With B3LYP-D4/C-PCM, we obtain for the aqueous-phase attack of the OH⁻ ion that cleaves the Si–N bond of Si(NH$_2$)$_2$(OH)-NHSiH$_3$ (a cluster representing silicon nitride) (extra explicit waters: 4, etchant: 1 M, mechanism: associative) (remark: this method missed its lab check; ωB97M-V's Si-N barriers are far below those from measured etch rates) a free energy difference at 25 °C between the two points that fix the ωB97M-V barrier (upper minus lower) of 66.1 kJ/mol.
Calculations on the aqueous-phase H$_2$O$_2$ oxidation of the SiH(SiH$_3$)$_2$-SiH$_3$ cluster model of Si at its Si-Si bond (c(etchant) = 1 mol dm⁻³, one-step oxidation, no extra explicit water molecules) with B3LYP-D4/C-PCM (remark: this method missed its lab check) yield a free energy difference at 25 °C between the two points that fix the ωB97M-V barrier (upper minus lower) of 168.0 kJ/mol.
Calculations on the aqueous cleavage of the In-O bond of In(OH)2(H2O)-OZn(OH)(H2O)2 (a cluster model of an oxide of In, Ga, Zn or Sn, such as IGZO or ITO) by HCl (3 further explicit waters, etchant at 1 mol/L, its parts already together, a path on which the metal first binds the new group) with B3LYP-D4/C-PCM (remark: this method missed its lab check; the metal has fewer neighbors than in many solids, so may react far more easily than its film; the metal may hold too few waters; ωB97M-V's barriers on metals are below measured ones; forms with a further bridge, which can be much lower, were left out) yield a free energy difference at 25 °C between the two points that fix the ωB97M-V barrier (upper minus lower) of 39.1 kJ/mol.
With B3LYP-D4/C-PCM, we obtain for the aqueous cleavage of the Ti-N bond of TiF3-NHTi(OH)3 (a cluster model of the oxidised surface of a nitride of Ti) by HO2⁻ (keeping its O-O bond) (3 further explicit waters, etchant at 1 mol/L, a path on which the metal first binds the new group) (remark: this method missed its lab check; the metal has fewer neighbors than in many solids, so may react far more easily than its film; the metal may hold too few waters; ωB97M-V's barriers on metals are below measured ones; forms with a further bridge, which can be much lower, were left out) a free energy difference at 25 °C between the two points that fix the ωB97M-V barrier (upper minus lower) of 12.9 kJ/mol.
With B3LYP-D4/C-PCM, we obtain for the aqueous-phase hydrolysis of the Si-O linkage by H$_3$O⁺ in the Si(OSiH$_3$)F$_2$-OSiH$_3$ cluster representing SiO$_2$ (extra explicit waters: 2, etchant: 1 M, mechanism: associative) (remark: this method missed its lab check; a lower path may exist; probably too high, as the hydronium must stay beside the bond) a free energy difference at 25 °C between the two points that fix the ωB97M-V barrier (upper minus lower) of 91.1 kJ/mol.
With B3LYP-D4/C-PCM, we obtain for Si–O bond hydrolysis of Si(OH)$_3$-OH in water (microsolvated with 1 extra H2O, in neat H2O, associative (via adduct)) (remark: this method missed its lab check) a free energy difference at 25 °C between the two points that fix the ωB97M-V barrier (upper minus lower) of 111.0 kJ/mol.
Calculations on the aqueous cleavage of the Si-O bond of Si(OSiH3)F2-OSiH3 (a cluster model of SiO2) by H3PO4 (1 further explicit water, etchant at 1 mol/L, associative path) with B3LYP-D4/C-PCM (remark: this method missed its lab check) yield a free energy difference at 25 °C between the two points that fix the ωB97M-V barrier (upper minus lower) of 57.0 kJ/mol.
With B3LYP-D4/C-PCM, we obtain for the aqueous-phase hydrolysis of the Ti-O linkage by H$_3$O⁺ in the Ti(OH)$_2$F-OTi(OH)$_3$ cluster representing TiO$_2$ (hydrolysis reaction, 3 additional explicit waters, etchant concentration 1 mol/L) (remark: this method missed its lab check; the metal has fewer neighbors than in many solids, so may react far more easily than its film; the metal may hold too few waters; ωB97M-V's barriers on metals are below measured ones; forms with a further bridge, which can be much lower, were left out) a free energy difference at 25 °C between the two points that fix the ωB97M-V barrier (upper minus lower) of 38.0 kJ/mol.